Calculated properties

formula; symmetry; case; functional; remark; result
Ti3NbCo4; R-3m; -; r²SCAN; -; "N(E) within ~0.2 eV of EF 0.671 states/eV per atom; spin polarisation near the Fermi level 67.01 %; highest spin moment of any atom 1.497 μ_B"
W2MoO6; P-31m, no. 162; -; vdW-DF2; doubtful: the average over energy may be far from the value at the Fermi level itself, and can even change the other way; N(E) within ~0.2 eV of EF 0.577 states/eV per atom
Ti2Se3; R-3m, no. 166; +2% [11-20] uniaxial strain, lateral dimensions fixed; r2SCAN+rVV10+SOC; -; N(E) within ~0.2 eV of EF 0.736 states/eV per atom
Co6BSiGe; P-6, no. 174; ferromagnetic; r²SCAN; -; "N(E) within ~0.2 eV of EF 0.702 states/eV per atom; spin polarisation near the Fermi level -65.41 %; highest spin moment of any atom 1.327 μ_B"
Ag8Tl; I4/mmm, no. 139; -; BEEF-vdW; doubtful: the k-mesh, or the interpolation on it, may be too coarse; N(E) within ~0.2 eV of EF 0.287 states/eV per atom
B2Sb3N4P; I-4m2, no. 119; -; rMS-RPBEl; -; N(E) within ~0.2 eV of EF 0.304 states/eV per atom
Mn5Fe4Rh; P4/mmm, no. 123; -; optPBE-vdW; -; "N(E) within ~0.2 eV of EF 1.163 states/eV per atom; spin polarisation near the Fermi level 59.06 %; highest spin moment of any atom 2.781 μ_B"
Ti2N2Se; P-3m1; on the lattice of Ti2N2S; GGA-PBEsol; -; "N(E) within ~0.2 eV of EF 0.135 states/eV per atom; G_VRH 88.72 GPa; Hill Young's modulus EH 234.0 GPa; elastic stiffness constant C11 320.2 GPa; elastic stiffness constant C12 197.2 GPa; elastic stiffness constant C13 142.4 GPa"
LaCoGe; P4/nmm, no. 129; lattice fixed to that of LaCoSi; PBEsol+SOC; -; "N(E) within ~0.2 eV of EF 0.604 states/eV per atom; highest spin moment of any atom 0.262 μ_B; highest atom-resolved orbital moment mL in absolute value 0.010 μ_B"
TaMo8; I4/mmm; +1.5% biaxial strain in the (100) plane, other dimensions held; r²SCAN; -; "N(E) within ~0.2 eV of EF 0.526 states/eV per atom; strain-induced change in total energy 12.97 meV atom⁻¹; average in-plane normal stress (+ tensile, − compressive) 8.826 GPa"
In2Se; Fmm2; on the lattice of In2Te; GGA-PBEsol; -; "N(E) within ~0.2 eV of EF 0.255 states/eV per atom; mean carrier speed at the Fermi energy 6.246 10⁵ m/s"
V3Re3Sb2; R32, no. 155; -; r²SCAN; -; N(E) within ~0.2 eV of EF 0.703 states/eV per atom
CaMgTl2Al; I-4m2, no. 119; -; WC; -; N(E) within ~0.2 eV of EF 0.265 states/eV per atom
Ca3MgZn3; Imm2; -; r2SCAN+SOC; -; N(E) within ~0.2 eV of EF 0.661 states/eV per atom
CrPdP; P-62m, no. 189; 120° magnetically ordered state; HSE06; -; "N(E) within ~0.2 eV of EF 0.356 states/eV per atom; highest spin moment of any atom 3.309 μ_B"
Sn3S; Pmm2, no. 25; +3% (001) biaxial strain; SCAN; doubtful: the k-mesh, or the interpolation on it, may be too coarse; "N(E) within ~0.2 eV of EF 0.380 states/eV per atom; mean carrier speed at the Fermi energy 7.956 10⁵ m/s"
Ca6Cd2N; Fm-3m, no. 225; +0.5% (111) biaxial strain; r²SCAN; -; "N(E) within ~0.2 eV of EF 0.717 states/eV per atom; strain-induced change in total energy 0.320 meV atom⁻¹; average in-plane normal stress (+ tensile, − compressive) 0.360 GPa"
YbNi2As2; I4/mmm, no. 139; +2% (100) biaxial strain, out-of-plane dimension fixed; HSE06; -; "N(E) within ~0.2 eV of EF 0.361 states/eV per atom; strain-induced change in total energy 10.05 meV atom⁻¹; average in-plane normal stress (+ tensile, − compressive) 4.519 GPa"
HfPd2Al; P63/mmc; -; r2SCAN+rVV10; -; N(E) within ~0.2 eV of EF 0.507 states/eV per atom
Ni3Ga; I4/mmm, no. 139; -0.75% [110] uniaxial strain; r2SCAN+rVV10+SOC; doubtful: the average over energy may be far from the value at the Fermi level itself, and can even change the other way; N(E) within ~0.2 eV of EF 1.314 states/eV per atom
Ge2BiSbSe6; Cm, no. 8; -; rev-vdW-DF2; -; N(E) within ~0.2 eV of EF 0.323 states/eV per atom
ZrZn2Ga; P63/mmc; on the lattice of ZrCu2Ga; GGA-PBEsol; -; N(E) within ~0.2 eV of EF 0.506 states/eV per atom
hexagonal niobium diboride; -; +2.4% (10-10) biaxial strain; HSE12s; -; "N(E) within ~0.2 eV of EF 0.309 states/eV per atom; mean carrier speed at the Fermi energy 9.424 10⁵ m/s"
Cu6Sn; R-3m, no. 166; -; MS0; -; N(E) within ~0.2 eV of EF 0.292 states/eV per atom